1. K3Li5S4 in P-43m: PET-OMAD-S (machine-learned potential) (remark: doubtful: the cell and its end members may not have kept one structure) enthalpy of mixing ΔH_mix from the Fm3̄m end members Li₂S and K₂S 218.6 meV per atom